* LiCa₂AgCl₆ in R3, rhombohedral, at 1 GPa: DFT (r2SCAN) photon energy at which the absorption coefficient reaches 10 μm⁻¹ 5.662 eV, reflectance (589 nm) 8.315 %, refractive index at a wavelength of 589 nm 1.810, optical constant k at λ = 589 nm 0.000, refractive index at a wavelength of 193 nm 2.191, optical constant k at λ = 193 nm 0.255
* Ca₄HfPtO₈ in P2/m, monoclinic, -4.5% biaxial strain in the (010) plane, other dimensions held: DFT (r2SCAN) photon energy at which the absorption coefficient reaches 10 μm⁻¹ 3.654 eV, reflectance (589 nm) 14.60 %, refractive index at a wavelength of 589 nm 2.237, optical constant k at λ = 589 nm 0.027, refractive index at a wavelength of 193 nm 2.225, optical constant k at λ = 193 nm 0.666
* GaSbO₄ in P2/c, monoclinic: LAK photon energy at which the absorption coefficient reaches 10 μm⁻¹ 4.573 eV, reflectance (589 nm) 11.34 %, refractive index at a wavelength of 589 nm 2.016, optical constant k at λ = 589 nm 0.000, refractive index at a wavelength of 193 nm 2.111, optical constant k at λ = 193 nm 0.415
* Mg₂HgCdTe₄ in P3m1, trigonal, on the lattice of Mg2HgZnTe4: DFT-PBEsol photon energy at which the absorption coefficient reaches 10 μm⁻¹ 2.332 eV, reflectance (589 nm) 28.19 %, refractive index at a wavelength of 589 nm 3.233, optical constant k at λ = 589 nm 0.301, refractive index at a wavelength of 193 nm 1.351, optical constant k at λ = 193 nm 2.268
* CsSnBr₃ in P4/mbm, tetragonal, on the lattice of CsPbBr3: DFT (r2SCAN) photon energy at which the absorption coefficient reaches 10 μm⁻¹ 2.260 eV, reflectance (589 nm) 19.31 %, refractive index at a wavelength of 589 nm 2.482, optical constant k at λ = 589 nm 0.423, refractive index at a wavelength of 193 nm 1.512, optical constant k at λ = 193 nm 0.514
* LaNa₃Te₃ in R-3, rhombohedral: DFT-PBEsol photon energy at which the absorption coefficient reaches 10 μm⁻¹ 2.575 eV, reflectance (589 nm) 26.12 %, refractive index at a wavelength of 589 nm 3.091, optical constant k at λ = 589 nm 0.006, refractive index at a wavelength of 193 nm 1.155, optical constant k at λ = 193 nm 1.638
* TlAgMnSnI₆ in R3, rhombohedral: hybrid DFT (HSE06) photon energy at which the absorption coefficient reaches 10 μm⁻¹ 3.392 eV, reflectance (589 nm) 18.16 %, refractive index at a wavelength of 589 nm 2.485, optical constant k at λ = 589 nm 0.000, refractive index at a wavelength of 193 nm 1.917, optical constant k at λ = 193 nm 1.610
* SnCdSSe in P2/m, monoclinic: HSE03 photon energy at which the absorption coefficient reaches 10 μm⁻¹ 1.661 eV, reflectance (589 nm) 48.80 %, refractive index at a wavelength of 589 nm 4.752, refractive index at a wavelength of 193 nm 1.090, optical constant k at λ = 193 nm 1.871
* Y₂SiCrO₈ in I-4, tetragonal: revPBE0 photon energy at which the absorption coefficient reaches 10 μm⁻¹ 2.910 eV, reflectance (589 nm) 15.48 %, refractive index at a wavelength of 589 nm 2.297, optical constant k at λ = 589 nm 0.000, refractive index at a wavelength of 193 nm 1.786, optical constant k at λ = 193 nm 0.540
* Rb₂Ag₂ZrSe₄ in C222, orthorhombic: DFT-PBEsol photon energy at which the absorption coefficient reaches 10 μm⁻¹ 2.578 eV, reflectance (589 nm) 25.05 %, refractive index at a wavelength of 589 nm 2.998, optical constant k at λ = 589 nm 0.129, refractive index at a wavelength of 193 nm 1.996, optical constant k at λ = 193 nm 1.507
* Sn₂MgO₃ in Pmn2₁, orthorhombic, +2% biaxial strain in the (001) plane, other dimensions held: hybrid DFT (HSE06) photon energy at which the absorption coefficient reaches 10 μm⁻¹ 2.571 eV, reflectance (589 nm) 18.84 %, refractive index at a wavelength of 589 nm 2.534, optical constant k at λ = 589 nm 0.000, refractive index at a wavelength of 193 nm 1.711, optical constant k at λ = 193 nm 0.863
* Fr₃CsBrCl₃ in Amm2, orthorhombic: r²SCAN+rVV10 photon energy at which the absorption coefficient reaches 10 μm⁻¹ 5.681 eV, reflectance (589 nm) 6.289 %, refractive index at a wavelength of 589 nm 1.669, optical constant k at λ = 589 nm 0.000, refractive index at a wavelength of 193 nm 2.027, optical constant k at λ = 193 nm 0.342
* In4Al2Sb3As3 in P-4m2, -2.4% biaxial strain in the (001) plane: DFT (r2SCAN) photon energy at which the absorption coefficient reaches 10 μm⁻¹ 1.942 eV, reflectance (589 nm) 36.50 %, refractive index at a wavelength of 589 nm 3.935, refractive index at a wavelength of 193 nm 0.948, optical constant k at λ = 193 nm 2.342
* NaCuBi₂O₂S₂ in P-4m2, tetragonal: N12-SX photon energy at which the absorption coefficient reaches 10 μm⁻¹ 3.104 eV, reflectance (589 nm) 26.68 %, refractive index at a wavelength of 589 nm 3.130, optical constant k at λ = 589 nm 0.139, refractive index at a wavelength of 193 nm 2.249, optical constant k at λ = 193 nm 2.165
* HfSn₄S₄Se₆ in P3m1, trigonal: rev-vdW-DF2 photon energy at which the absorption coefficient reaches 10 μm⁻¹ 1.636 eV, reflectance (589 nm) 38.43 %, refractive index at a wavelength of 589 nm 3.929, optical constant k at λ = 589 nm 1.109, refractive index at a wavelength of 193 nm 1.446, optical constant k at λ = 193 nm 2.401
* Mg₂SiO₄ in P-3m1, trigonal, -2.25% uniaxial strain along [1-100], other dimensions held: DFT (r2SCAN) photon energy at which the absorption coefficient reaches 10 μm⁻¹ 7.007 eV, reflectance (589 nm) 5.982 %, refractive index at a wavelength of 589 nm 1.647, optical constant k at λ = 589 nm 0.000, refractive index at a wavelength of 193 nm 1.886, optical constant k at λ = 193 nm 0.071; vs measured: unstrained Mg2SiO4 (forsterite): refractive index 1.67 (at 589 nm, single value for birefringent crystal)